Simulation summary

crystal	symmetry	case	functional	ionization energy [eV]	measured
Cu7YO12(100)	Im-3	outermost layer YCu3O4, subsurface 2 O, from the bulk band edges	r²SCAN	5.18	-
AgAlGeO4	I-4	(112) surface, ending in half a plane of O over 2 O and AgAlGe, from the bulk band edges	HSE06	8.24	-
NiSnO3	R3c	(11-20) surface, ending in O over 2 O, from the bulk band edges	r²SCAN+U	7.62	-
VTi2O6(100)	P42/mnm	outermost layer 3 O, subsurface Ti2V, from the bulk band edges	r²SCAN+U	6.87	-
SnTiO3(111)	P21/m	outermost layer Sn (out of SnO), subsurface O, O, O (out of SnO) and Ti, from the bulk band edges	r²SCAN+rVV10	5.30	-
yttrium oxycyanamide (Y2O2(CN2))	P-3m1	(0001)-oriented surface, outermost layer O, subsurface Y, from the bulk band edges	r²SCAN	6.23	-
ZnS	P63mc	(10-10) surface, ending in Zn7S7 over Zn6S6, from the bulk band edges	r²SCAN	6.61	ZnS (phase not stated): ionisation energy = 7.5 eV
SrCaZn2F8	I-4	(112) surface, ending in F over F and F, from the bulk band edges	r²SCAN	8.95	-
ZnAg2SiTe4(112)	I-4	outermost layer Te, subsurface 2 Te, from the bulk band edges	HSE06	5.71	-
SnIn2Te(001)	I-42d	outermost layer a half-occupied layer of In, subsurface SnTe, from the bulk band edges	HSE06	4.50	-
ordered Cd0.5Zn0.5S(100)	P-4m2	outermost layer ZnS, subsurface CdS, from the bulk band edges	HSE06	6.71	-
BeZnSi2N4(102)	I-4	outermost layer N, subsurface ZnBeSi2N3, from the bulk band edges	HSE06	7.27	-
SnZn2GeN4(010)	Pmn21	outermost layer Zn2N2, subsurface SnGeN, from the bulk band edges	r²SCAN	5.57	-
Na2CrO4·4H2O(001)	P21/c	outermost layer a half-occupied layer of Na, subsurface H, O, O, H, NaOH, O2H2, OH, H, H, 2 O, Cr, Cr, 2 O, H, H, OH, O2H2, NaOH, H, O, O, H, 2 Na and H, from the bulk band edges	r²SCAN	6.59	-
ordered Sc0.5Al0.5N(110)	Pmc21	outermost layer ScAlN2, subsurface ScAlN2, from the bulk band edges	HSE06	5.08	-
TaAg3Te4(111)	P-43m	outermost layer Ta, subsurface 4 Te, from the bulk band edges	HSE06	4.53	-
trirutile zinc tantalate(100)	-	outermost layer 3 O, subsurface ZnTa2, from the bulk band edges	r²SCAN	7.96	-
CuYS2(100)	Pnma	outermost layer S, subsurface Y, from the bulk band edges	HSE06	6.22	-
AgGaTeS	Cc	(010) surface, ending in Ag over Te, from the bulk band edges	r²SCAN+rVV10	5.42	-
SrBa5O6(131)	C2/m	outermost layer SrBa5O6, subsurface SrBa5O6, from the bulk band edges	HSE06	4.00	-
TlNaK2O3(100)	P21/c	outermost layer K, subsurface Na, from the bulk band edges	HSE06	4.04	-
TaTiO4(100)	I41md	outermost layer O, subsurface TiTaO2, from the bulk band edges	HSE06	5.96	-
ZrBa4O6(01-12)	R-3c	outermost layer a half-occupied layer of Ba, subsurface O, from the bulk band edges	HSE06	3.68	-
barium zirconate (BaZrO3)	I4/mcm	(100)-oriented surface, outermost layer O, subsurface BaZrO, from the bulk band edges	r²SCAN	6.28	-